DyRe4Al8 [I4/mmm, #139]; DFT (r2SCAN); theoretical density: 9.02 g/cc; formation energy with respect to competing phases: 206 meV/atom; DOS at EF: 0.78 per eV per atom
CsSr3Nb8O16 [P21/m, #11]; DFT (r2SCAN); theoretical density: 5.87 g/cc; formation energy with respect to competing phases: 2 meV/atom; cohesion energy: 6.49 eV atom⁻¹; DOS at EF: 0.08 per eV per atom
Ti6Ge5 [Ibam, #72]; DFT (r2SCAN); theoretical density: 6.19 g/cc; cohesion energy: 5.03 eV atom⁻¹; DOS at EF: 0.853 per eV per atom
MgSnP2 [I-42d, #122]; DFT (r2SCAN); theoretical density: 3.40 g/cc; formation energy with respect to competing phases: -10 meV/atom; cohesion energy: 3.35 eV atom⁻¹
NiHfS2 [P3m1, #156]; DFT (r2SCAN); theoretical density: 7.48 g/cc; formation energy with respect to competing phases: 37 meV/atom; cohesion energy: 5.55 eV atom⁻¹
VRh4Zn5 [Cmmm, #65]; DFT (r2SCAN); theoretical density: 9.82 g/cc; formation energy with respect to competing phases: 27 meV/atom; cohesion energy: 3.83 eV atom⁻¹; DOS at EF: 0.26 per eV per atom
BaHf6Ta2Sb4S24 [P1, #1]; DFT (r2SCAN); theoretical density: 4.94 g/cc; formation energy with respect to competing phases: 28 meV/atom; cohesion energy: 4.99 eV atom⁻¹
CaMgS2 [R-3m, #166]; DFT (r2SCAN); theoretical density: 2.64 g/cc; formation energy with respect to competing phases: 29 meV/atom; cohesion energy: 4.46 eV atom⁻¹
Ba2SrAs4 [Fdd2, #43]; r2SCAN+rVV10; theoretical density: 5.01 g/cc; formation energy with respect to competing phases: 7 meV/atom; cohesion energy: 3.85 eV atom⁻¹
CsSc12As6Te9 [P-62m]; r2SCAN+rVV10; theoretical density: 4.74 g/cc; formation energy with respect to competing phases: 65 meV/atom; cohesion energy: 4.78 eV atom⁻¹; DOS at EF: 0.15 per eV per atom
Cd4TeSeS2 [I-42m, #121]; r2SCAN+rVV10; theoretical density: 5.33 g/cc; formation energy with respect to competing phases: 24 meV/atom; cohesion energy: 2.76 eV atom⁻¹
TiV4W8Hg2 [C2/m]; DFT (r2SCAN); theoretical density: 14.46 g/cc; formation energy with respect to competing phases: 28 meV/atom; cohesion energy: 5.93 eV atom⁻¹; DOS at EF: 0.50 per eV per atom
ZnBeSe2 [I-42d, #122]; r2SCAN+rVV10; theoretical density: 4.93 g/cc; formation energy with respect to competing phases: 9 meV/atom; cohesion energy: 3.62 eV atom⁻¹
2H-tantalum diselenide; vdW-DF-cx; theoretical density: 8.62 g/cc; formation energy with respect to competing phases: 7 meV/atom; DOS at EF: 0.93 per eV per atom [lab value: density 8.66 g/cm³ (2H)]
Ba4Be3SiO6N2 [Pmna, #53]; r2SCAN+rVV10; theoretical density: 5.63 g/cc; formation energy with respect to competing phases: 8 meV/atom; cohesion energy: 5.85 eV atom⁻¹
KV2O5 [C2/m, #12]; DFT (r2SCAN); theoretical density: 3.65 g/cc; cohesion energy: 5.62 eV atom⁻¹
RhGe16F31 [P1, #1]; r2SCAN+D4; theoretical density: 3.94 g/cc; formation energy with respect to competing phases: 68 meV/atom
Be13C5N2 [P4/mmm, #123]; DFT (r2SCAN); theoretical density: 2.34 g/cc; formation energy with respect to competing phases: 33 meV/atom; cohesion energy: 5.33 eV atom⁻¹
HfMo6S8 [R-3, #148]; DFT (r2SCAN); theoretical density: 6.45 g/cc; formation energy with respect to competing phases: 44 meV/atom; cohesion energy: 5.15 eV atom⁻¹
Cr3SnC6SbTe2 [P21/m, #11]; DFT (r2SCAN); theoretical density: 4.95 g/cc; formation energy with respect to competing phases: 65 meV/atom; cohesion energy: 5.20 eV atom⁻¹; DOS at EF: 0.25 per eV per atom
Mg16Al13 [I-43m, #217]; DFT (r2SCAN); theoretical density: 2.16 g/cc; formation energy with respect to competing phases: 20 meV/atom; cohesion energy: 2.55 eV atom⁻¹; DOS at EF: 0.32 per eV per atom
SrCaMgGeSiO7 [P21]; r2SCAN+rVV10; theoretical density: 3.72 g/cc; formation energy with respect to competing phases: 29 meV/atom; cohesion energy: 5.86 eV atom⁻¹
Be4GeAs4 [P-43m]; DFT (r2SCAN); theoretical density: 4.38 g/cc; formation energy with respect to competing phases: 154 meV/atom; cohesion energy: 3.45 eV atom⁻¹; DOS at EF: 0.12 per eV per atom
Re2B3 [P63/mmc]; DFT-PBEsol; theoretical density: 14.04 g/cc; formation energy with respect to competing phases: 15 meV/atom; DOS at EF: 0.31 per eV per atom
PrNi [Cmcm]; DFT (r2SCAN); theoretical density: 7.44 g/cc; formation energy with respect to competing phases: -12 meV/atom; DOS at EF: 0.78 per eV per atom
MgSc2HfSe6 [R3, #146]; DFT (r2SCAN); theoretical density: 5.28 g/cc; formation energy with respect to competing phases: 65 meV/atom; cohesion energy: 4.81 eV atom⁻¹
ThPt5Al [P4/mmm, #123]; DFT (r2SCAN); theoretical density: 16.57 g/cc; formation energy with respect to competing phases: 35 meV/atom; cohesion energy: 6.41 eV atom⁻¹; DOS at EF: 0.19 per eV per atom
TaTeSe [Cm]; r2SCAN+D4; theoretical density: 8.67 g/cc; formation energy with respect to competing phases: 2 meV/atom; DOS at EF: 0.34 per eV per atom
Ca2CuSi3 [P6/mmm]; DFT (r2SCAN); theoretical density: 3.12 g/cc; formation energy with respect to competing phases: 11 meV/atom; cohesion energy: 4.23 eV atom⁻¹; DOS at EF: 0.22 per eV per atom
Nd2O3 [Ia-3]; hybrid DFT (HSE06); theoretical density: 6.50 g/cc; formation energy with respect to competing phases: -494 meV/atom [lab value: density 6.29 g/cm³ (C, phase obtained by shock compression)]
Mn6Ga2Al5Sn [P4/nmm, #129]; DFT (r2SCAN); theoretical density: 5.59 g/cc; formation energy with respect to competing phases: 35 meV/atom; cohesion energy: 3.54 eV atom⁻¹; DOS at EF: 0.39 per eV per atom
MgSi24As28 [C2/m, #12]; r2SCAN+rVV10; theoretical density: 3.88 g/cc; formation energy with respect to competing phases: 48 meV/atom; cohesion energy: 3.92 eV atom⁻¹